Computed values

At the PBEsol on HSE06 geometries level, the Fe-O pair (Fe_Ga–O_N) in gallium(III) nitride (charge 0, spin 2, about Cs symmetry, nucleus: Ga with 4 N at 1.92 to 1.96 Å, 3.09 Å from the atom with the most spin, mean of 2 alike) shows a quadrupole coupling eQVzz/h of ⁶⁹Ga of -5.48 MHz and a net spin on the atom (in its Voronoi cell) of 0.011 electrons. At the r2SCAN on HSE06 geometries level, Ge on Ga's site next to N on O's site in β-Ga2O3 (C2/m) (charge +1, spin 1/2, on the Ga site with 4 O at a mean 1.84 Å and the O site with 3 Ga at a mean 1.87 Å, about C1 symmetry, nucleus: Ga with 4 O at 1.83 to 1.86 Å, 3.42 Å from the atom with the most spin) (remark: the sign means little, as η is near 1) shows a quadrupole coupling eQVzz/h of ⁶⁹Ga of -16.1 MHz.